Crystal	System	Theory	Remark	Result
clean Cu(111) surface	reaction [C2F3O2]* + HfCl4 → Cl* + [C2F3O2]HfCl3* at a full inhibitor layer of CF3COOH (bound by CF3COOH → C2O2F3* + ½ H2; 6.1 per nm²), less one molecule per cell,, A = 1.48 nm², P = 10 Pa	transition-state theory on rev-vdW-DF2//r2SCAN+rVV10	not checked against measurements; from a constrained structure, not a true saddle; the product can fall back, so it assumes a further step that takes 1 s; the top may be a constrained point on the way into the layer; with estimated vibrations	log10 of the site-normalised net rate (s⁻¹) at 150 °C, parallel reactions not considered -2.6; log10 of the site-normalised net rate (s⁻¹) at 250 °C, parallel reactions not considered -4.4; log10 of the site-normalised net rate (s⁻¹) at 350 °C, parallel reactions not considered -5.6
clean W(110) surface	reaction SiH2I2 → SiH2I* + I* at a full inhibitor layer of (dimethylamino)trimethylsilane (bound by SiMe3(NMe2) → SiC5H14N* + ½ H2; 2.0 per nm²), A = 1.48 nm², P = 10 Pa	transition-state theory on rev-vdW-DF2//r2SCAN+rVV10	not checked against measurements; from a constrained structure, not a true saddle; other bonds change too; the inhibitors move aside, over an unknown barrier; the top may be a constrained point on the way into the layer; with estimated vibrations	log10 of the site-normalised net rate (s⁻¹) at 250 °C, parallel reactions not considered -5.1; log10 of the site-normalised net rate (s⁻¹) at 400 °C, parallel reactions not considered -4.2; log10 of the site-normalised net rate (s⁻¹) at 550 °C, parallel reactions not considered -3.5
amorphous Si₃N₄ film surface with NH₂ and NH site densities of 4.3 and 4.3 nm⁻², respectively	reaction Mo(CO)6 → Mo(CO)5* + CO at a full inhibitor layer of trichloro(propyl)silane (bound by Si(nPr)Cl3 + H* → SiC3H7Cl2* + HCl; 2.6 per nm²), A = 1.16 nm², P = 10 Pa	transition-state theory on optB88-vdW//r2SCAN+rVV10	not checked against measurements; its edge-sharing tetrahedra may be unusually reactive; one patch of a glass that a learned potential made; the slab has a lower form; with estimated vibrations	log10 of the site-normalised net rate (s⁻¹) at 150 °C, parallel reactions not considered -20.5; log10 of the site-normalised net rate (s⁻¹) at 250 °C, parallel reactions not considered -16.7; log10 of the site-normalised net rate (s⁻¹) at 350 °C, parallel reactions not considered -14.0
O-terminated TiN(111) with 1 ML O on the sites of the next N layer and H on 1/3 of the O atoms	reaction O-H* + Mo(cht)(CO)3 → O-Mo(CO)3(cht·H)* (Mo(cht)(CO)3 = tricarbonyl(cycloheptatriene)molybdenum), A = 0.93 nm², P = 10 Pa	transition-state theory on rev-vdW-DF2//r2SCAN+rVV10	this method missed its lab check on sticking probabilities; a higher saddle may lie on the way; a lower path may exist; a structure isn't fully relaxed; crowded by its periodic images; the product can fall back, so it assumes a further step that takes 1 s; with estimated vibrations	log10 of the site-normalised net rate (s⁻¹) at 150 °C, parallel reactions not considered -9.0; log10 of the site-normalised net rate (s⁻¹) at 250 °C, parallel reactions not considered -9.9; log10 of the site-normalised net rate (s⁻¹) at 350 °C, parallel reactions not considered -10.6; log10 of the site-normalised net rate (s⁻¹) at 450 °C, parallel reactions not considered -11.1
OH-terminated amorphous HfO₂ (6.7 OH nm⁻²)	reaction [C5H7O2]* + Hf(MeCp)2Me(OMe) → Me* + [C5H7O2]Hf(MeCp)2(OMe)* (Hf(MeCp)2Me(OMe) = methoxo(methyl)bis(methylcyclopentadienyl)hafnium) at a full inhibitor layer of acetylacetone (enol) (bound by Hacac + OH* → C5H7O2* + H2O; 3.3 per nm²), A = 1.19 nm², P = 10 Pa	transition-state theory on ωB97M-V//r2SCAN+rVV10	not checked against measurements; a product has no bond to the surface, and might desorb; an unconfirmed saddle; one patch of a glass that a learned potential made; the product can fall back, so it assumes a further step that takes 1 s; with estimated vibrations	log10 of the site-normalised net rate (s⁻¹) at 150 °C, parallel reactions not considered -19.4; log10 of the site-normalised net rate (s⁻¹) at 250 °C, parallel reactions not considered -16.7; log10 of the site-normalised net rate (s⁻¹) at 350 °C, parallel reactions not considered -16.5
OH-terminated amorphous SiO₂ (4.1 OH nm⁻²)	reaction O-H* + Hf(OiPr)4 → O-Hf(OiPr)3* + iPrOH (Hf(OiPr)4 = tetraisopropoxohafnium) at a full inhibitor layer of acetic acid (bound by AcOH + OH* → C2H3O2* + H2O; 3.4 per nm²), less one molecule per cell,, A = 1.45 nm², P = 10 Pa	transition-state theory on ωB97M-V//r2SCAN+rVV10	not checked against measurements; an unconfirmed saddle; one patch of a glass that a learned potential made; the separated products may be too high; the slab has a lower form; with estimated vibrations	log10 of the site-normalised net rate (s⁻¹) at 150 °C, parallel reactions not considered 3.2; log10 of the site-normalised net rate (s⁻¹) at 250 °C, parallel reactions not considered 4.0; log10 of the site-normalised net rate (s⁻¹) at 350 °C, parallel reactions not considered 3.7
bare Ru(0001)	reaction Hf(NMe2)4 → C8H23HfN4* + H* (by C-H scission; Hf(NMe2)4 = tetrakis(dimethylamido)hafnium) at a full inhibitor layer of (dimethylamino)trimethylsilane (bound by SiMe3(NMe2) → SiC5H14N* + ½ H2; 1.9 per nm²), less one molecule per cell,, 1.57 nm² cell, gas at 10 Pa	transition-state theory on r2SCAN+rVV10	not checked against measurements; an unconfirmed saddle; the inhibitors move aside, over an unknown barrier; with estimated vibrations	log10 of the site-normalised net rate (s⁻¹) at 150 °C, parallel reactions not considered 4.1; log10 of the site-normalised net rate (s⁻¹) at 250 °C, parallel reactions not considered 4.1; log10 of the site-normalised net rate (s⁻¹) at 350 °C, parallel reactions not considered 4.0
OH-terminated amorphous Ta₂O₅ (4.7 OH nm⁻²)	reaction C4H9S* + H2O → BuSH + OH* at a full inhibitor layer of butanethiol (bound by BuSH + OH* → C4H9S* + H2O; 3.1 per nm²), A = 1.27 nm², P = 10 Pa	transition-state theory on r2SCAN+rVV10	this method missed its lab check on layers' densities and losses; one patch of a glass that a learned potential made; the slab has a lower form	log10 of the site-normalised net rate (s⁻¹) at 150 °C, parallel reactions not considered 4.6; log10 of the site-normalised net rate (s⁻¹) at 250 °C, parallel reactions not considered 4.2; log10 of the site-normalised net rate (s⁻¹) at 350 °C, parallel reactions not considered 3.7; log10 of the site-normalised net rate (s⁻¹) at 450 °C, parallel reactions not considered 3.3
clean Mo(110) surface	reaction MoO2Cl2 → MoO2Cl* + Cl* at a full inhibitor layer of bis(dimethylamino)dimethylsilane (bound by SiMe2(NMe2)2 → SiC6H17N2* + ½ H2; 2.0 per nm²), A = 1.54 nm², P = 10 Pa	transition-state theory on r2SCAN+rVV10	not checked against measurements; from a constrained structure, not a true saddle; the adsorbed precursor is ionized, so this holds only at about one per cell; the inhibitors move aside, over an unknown barrier; the top may be a constrained point on the way into the layer; with estimated vibrations	log10 of the site-normalised net rate (s⁻¹) at 250 °C, parallel reactions not considered 4.2; log10 of the site-normalised net rate (s⁻¹) at 400 °C, parallel reactions not considered 4.2; log10 of the site-normalised net rate (s⁻¹) at 550 °C, parallel reactions not considered 4.1
Si(100)-(2×1), with one H on each dimer atom	reaction Si-H* + SiH2I2 → Si-I* + SiH3I, 1.18 nm² cell, gas at 10 Pa	transition-state theory on optB88-vdW//r2SCAN+rVV10	r2SCAN+rVV10 missed its lab check on sticking probabilities	log10 of the site-normalised net rate (s⁻¹) at 150 °C, parallel reactions not considered -10.6; log10 of the site-normalised net rate (s⁻¹) at 250 °C, parallel reactions not considered -8.6; log10 of the site-normalised net rate (s⁻¹) at 350 °C, parallel reactions not considered -7.2; log10 of the site-normalised net rate (s⁻¹) at 450 °C, parallel reactions not considered -6.1
amorphous MoO3 with 4.1 OH per nm² (a model of molybdenum's native oxide)	reaction O-[C6H11]* + HfCl4 → O-HfCl3* + [C6H11]Cl at a full inhibitor layer of 3-hexyne (bound by hexyne + H* → C6H11*; 2.7 per nm²), 1.46 nm² cell, gas at 10 Pa	transition-state theory on HSE06-D3(BJ)//r2SCAN+rVV10	not checked against measurements; from a constrained structure, not a true saddle; its electronic state is in doubt; one patch of a glass that a learned potential made; other bonds change too; with estimated vibrations	log10 of the site-normalised net rate (s⁻¹) at 150 °C, parallel reactions not considered 4.2; log10 of the site-normalised net rate (s⁻¹) at 250 °C, parallel reactions not considered 4.1; log10 of the site-normalised net rate (s⁻¹) at 350 °C, parallel reactions not considered 4.0
OH-covered Cu₂O(100) (5.6 bridging OH per nm²), a model for native Cu oxide	reaction Ru(tmm)(CO)3 → Ru(tmm)(CO)2* + CO (Ru(tmm)(CO)3 = tricarbonyl(trimethylenemethane)ruthenium) at a full inhibitor layer of butanethiol (bound by BuSH + OH* → C4H9S* + H2O; 5.6 per nm²), less one molecule per cell,, A = 1.43 nm², P = 10 Pa	transition-state theory on rev-vdW-DF2//r2SCAN+rVV10	not checked against measurements; from a constrained structure, not a true saddle; the final products' energy is unknown; with estimated vibrations	log10 of the site-normalised net rate (s⁻¹) at 150 °C, parallel reactions not considered -44.9; log10 of the site-normalised net rate (s⁻¹) at 250 °C, parallel reactions not considered -36.5; log10 of the site-normalised net rate (s⁻¹) at 350 °C, parallel reactions not considered -30.9
OH-terminated amorphous Al₂O₃ (7.2 OH nm⁻²)	reaction O-H* + MoO2Cl2 → O-MoO2Cl* + HCl at a full inhibitor layer of dichlorodimethylsilane (bound by SiMe2Cl2 + H* → SiC2H6Cl* + HCl; 3.6 per nm²), A = 1.11 nm², P = 10 Pa	transition-state theory on HSE06-D3(BJ)//r2SCAN+rVV10	not checked against measurements; one patch of a glass that a learned potential made; the slab has a lower form; with estimated vibrations	log10 of the site-normalised net rate (s⁻¹) at 250 °C, parallel reactions not considered -20.2; log10 of the site-normalised net rate (s⁻¹) at 400 °C, parallel reactions not considered -15.8; log10 of the site-normalised net rate (s⁻¹) at 550 °C, parallel reactions not considered -12.9